First-principles data

Crystal  Case  Functional  Remark  Result
gaseous P(NH2)3  name: triaminophosphine  ωB97M-V//ωB97X-D3(BJ)  not checked against measurements  vertical IP 8.44 eV; adiabatic ionization potential 7.53 eV
gaseous B(CF3)3  name: tris(trifluoromethyl)borane  PBE0-D3(BJ)//ωB97X-D3(BJ)  -  vertical IP 13.00 eV
gaseous LuH3  name: lutetium trihydride  r2SCAN-D4//ωB97X-D3(BJ)  not checked against measurements  vertical IP 9.22 eV; adiabatic ionization energy (AIE) including structural rearrangement of the cation 7.62 eV; EA_vert 0.70 eV; electron affinity E(optimized neutral) − E(optimized anion) 0.97 eV; vertical detachment energy (VDE) of the anion 1.08 eV
gaseous InH2(SMe)  name: dihydrido(methanethiolato)indium  r2SCAN-D4//ωB97X-D3(BJ)  not checked against measurements  vertical IP 8.88 eV; adiabatic ionization potential 8.39 eV; EA_vert 0.27 eV; electron affinity E(optimized neutral) − E(optimized anion) 0.83 eV; vertical detachment energy (VDE) of the anion 1.56 eV
gaseous pyridine  -  ωB97M-V//ωB97X-D3(BJ)  -  vertical IP 9.67 eV; adiabatic ionization potential 9.12 eV
gaseous Ru(allyl)Br  name: (allyl)bromoruthenium  CCSD(T)//ωB97X-D3(BJ)  not checked against measurements  vertical IP 8.21 eV; EA_vert 1.76 eV; electron affinity E(optimized neutral) − E(optimized anion) 1.88 eV; vertical detachment energy (VDE) of the anion 1.95 eV
gaseous InHBr2  name: dibromohydridoindium  CCSD(T)//ωB97X-D3(BJ)  not checked against measurements  vertical IP 10.53 eV; adiabatic ionization potential 9.94 eV; EA_vert 0.52 eV; electron affinity E(optimized neutral) − E(optimized anion) 1.77 eV; vertical detachment energy (VDE) of the anion 2.73 eV
gaseous ReOCl2  name: dichlorooxorhenium  ωB97M-V//ωB97X-D3(BJ)  not checked against measurements  vertical IP 9.24 eV; EA_vert 1.81 eV; electron affinity E(optimized neutral) − E(optimized anion) 1.97 eV; vertical detachment energy (VDE) of the anion 2.08 eV
gaseous YCl3(OH2)  name: aquatrichloroyttrium  r2SCAN-D4//ωB97X-D3(BJ)  not checked against measurements  vertical IP 10.20 eV; adiabatic ionization potential 9.80 eV; EA_vert 0.65 eV; electron affinity E(optimized neutral) − E(optimized anion) 0.88 eV; vertical detachment energy (VDE) of the anion 1.49 eV
gaseous Ru(EtCp)(CO)  name: carbonyl(ethylcyclopentadienyl)ruthenium  r2SCAN-D4//ωB97X-D3(BJ)  not checked against measurements  vertical IP 6.50 eV; adiabatic ionization potential 6.38 eV; EA_vert 1.02 eV; electron affinity E(optimized neutral) − E(optimized anion) 1.29 eV; vertical detachment energy (VDE) of the anion 1.42 eV
gaseous Ru(dmbd)(CO)2  name: dicarbonyl(2,3-dimethylbutadiene)ruthenium  ωB97M-V//ωB97X-D3(BJ)  not checked against measurements  vertical IP 7.82 eV; adiabatic ionization potential 6.72 eV; EA_vert 0.85 eV; electron affinity E(optimized neutral) − E(optimized anion) 1.14 eV; vertical detachment energy (VDE) of the anion 1.46 eV
gaseous Ti(NH2)2(NMe2)  name: diamido(dimethylamido)titanium  PBE0-D3(BJ)//ωB97X-D3(BJ)  not checked against measurements  vertical IP 6.19 eV; adiabatic ionization potential 6.04 eV